First-principles data

Sb₄Se₃Te₃, two-dimensional (2D) nanosheet, uniaxial ε = +1.5% along the shortest lattice translation
functional: HSE06@PBE
calculated energy band gap: 0.89 eV

SrCaZrMnO₆ [#47]
functional: DFT-PBE
largest atomic spin magnetic moment: 2.639 Bohr magnetons

Ga₃PAs₂ [#8], Cm atomic arrangement with 50% mixed pairs
functional: GFN1-xTB (tight binding)
energy difference ΔE with respect to the Cm arrangement having 44% dissimilar-atom pairs: -1.317 meV per atom

Au2PdIn [Pmmm]
functional: DFT-PBE
atomic volume: 18.0 Å³/atom